Calculated properties

HSE06 hybrid DFT run on wurtzite aluminium nitride in P63mc, hexagonal, complex formed by a hydrogen interstitial and a zinc dopant on an aluminum site (H_i–Zn_Al), charge +1, spin 1/2, about Cs symmetry, nucleus: Al with 4 N at 1.88 to 1.90 Å, 4.94 Å from the atom with the most spin, mean of 2 alike (remark: rough, as it's sensitive to the k-mesh; the isotropic part lacks core polarization) finished: isotropic hyperfine parameter a for ²⁷Al = -6.30 MHz, ²⁷Al dipolar hyperfine coupling b (A_∥ = a_iso + 2b) = 1.67 MHz